First-principles data

binary-encounter-Bethe (BEB) theory on Hartree-Fock orbitals with an ωB97M-V threshold predicts that gaseous InH(NEt2) (name: (diethylamido)hydridoindium) (remark: not checked against measurements) has a total electron impact ionisation cross-section at 8 eV of 0.112 Å², a total electron impact ionisation cross-section at 10 eV of 0.648 Å², a total electron impact ionisation cross-section at 12 eV of 1.36 Å², a total electron impact ionisation cross-section at 15 eV of 2.98 Å², a total electron impact ionisation cross-section at 20 eV of 6.67 Å² and a total electron impact ionisation cross-section at 30 eV of 12.0 Å².

binary-encounter-Bethe (BEB) theory on Hartree-Fock orbitals with an ωB97M-V threshold gives gaseous BMeI (name: iodo(methyl)boron) (remark: not checked against measurements) a total electron impact ionisation cross-section at 8 eV of 0.0651 Å², a total electron impact ionisation cross-section at 10 eV of 0.397 Å², a total electron impact ionisation cross-section at 12 eV of 1.20 Å², a total electron impact ionisation cross-section at 15 eV of 2.71 Å², a total electron impact ionisation cross-section at 20 eV of 5.19 Å² and a total electron impact ionisation cross-section at 30 eV of 8.20 Å².

binary-encounter-Bethe (BEB) theory on Hartree-Fock orbitals with an ωB97M-V threshold predicts that gaseous Mo(NMe2) (name: (dimethylamido)molybdenum) (remark: not checked against measurements; Hartree-Fock's electronic state may differ from DFT's) has a total electron impact ionisation cross-section at 8 eV of 0.628 Å², a total electron impact ionisation cross-section at 10 eV of 1.47 Å², a total electron impact ionisation cross-section at 12 eV of 2.51 Å², a total electron impact ionisation cross-section at 15 eV of 4.24 Å², a total electron impact ionisation cross-section at 20 eV of 7.20 Å² and a total electron impact ionisation cross-section at 30 eV of 11.1 Å².

binary-encounter-Bethe (BEB) theory on Hartree-Fock orbitals with an ωB97M-V threshold gives gaseous ZrCl2(OEt) (name: dichloro(ethoxo)zirconium) (remark: not checked against measurements; Hartree-Fock's electronic state may differ from DFT's) a total electron impact ionisation cross-section at 8 eV of 0.0977 Å², a total electron impact ionisation cross-section at 10 eV of 0.388 Å², a total electron impact ionisation cross-section at 12 eV of 0.638 Å², a total electron impact ionisation cross-section at 15 eV of 2.29 Å², a total electron impact ionisation cross-section at 20 eV of 6.13 Å² and a total electron impact ionisation cross-section at 30 eV of 11.4 Å².

binary-encounter-Bethe (BEB) theory on Hartree-Fock orbitals with an ωB97M-V threshold predicts that gaseous ZrCl(OMe)2 (name: chlorodimethoxozirconium) (remark: not checked against measurements; Hartree-Fock's electronic state may differ from DFT's) has a total electron impact ionisation cross-section at 8 eV of 0.240 Å², a total electron impact ionisation cross-section at 10 eV of 0.593 Å², a total electron impact ionisation cross-section at 12 eV of 0.892 Å², a total electron impact ionisation cross-section at 15 eV of 2.56 Å², a total electron impact ionisation cross-section at 20 eV of 5.76 Å² and a total electron impact ionisation cross-section at 30 eV of 10.6 Å².

binary-encounter-Bethe (BEB) theory on Hartree-Fock orbitals with an ωB97M-V threshold predicts that gaseous Hf(OtBu)3 (name: tris(tert-butoxo)hafnium) (remark: not checked against measurements; Hartree-Fock's electronic state may differ from DFT's) has a total electron impact ionisation cross-section at 8 eV of 0.618 Å², a total electron impact ionisation cross-section at 10 eV of 1.12 Å², a total electron impact ionisation cross-section at 12 eV of 1.71 Å², a total electron impact ionisation cross-section at 15 eV of 4.35 Å², a total electron impact ionisation cross-section at 20 eV of 12.6 Å² and a total electron impact ionisation cross-section at 30 eV of 25.4 Å².

binary-encounter-Bethe (BEB) theory on Hartree-Fock orbitals with an ωB97M-V threshold predicts that gaseous Mo(dmae) (name: (2-dimethylaminoethoxo)molybdenum) (remark: not checked against measurements; Hartree-Fock's electronic state may differ from DFT's) has a total electron impact ionisation cross-section at 8 eV of 0.966 Å², a total electron impact ionisation cross-section at 10 eV of 1.69 Å², a total electron impact ionisation cross-section at 12 eV of 2.63 Å², a total electron impact ionisation cross-section at 15 eV of 4.40 Å², a total electron impact ionisation cross-section at 20 eV of 8.04 Å² and a total electron impact ionisation cross-section at 30 eV of 13.6 Å².

binary-encounter-Bethe (BEB) theory on Hartree-Fock orbitals with an ωB97M-V threshold gives gaseous SiH3(iPr-amd) (name: (N,N'-diisopropylacetamidinato)silane) (remark: not checked against measurements) a total electron impact ionisation cross-section at 8 eV of 0.00772 Å², a total electron impact ionisation cross-section at 10 eV of 0.376 Å², a total electron impact ionisation cross-section at 12 eV of 0.911 Å², a total electron impact ionisation cross-section at 15 eV of 3.04 Å², a total electron impact ionisation cross-section at 20 eV of 9.02 Å² and a total electron impact ionisation cross-section at 30 eV of 18.3 Å².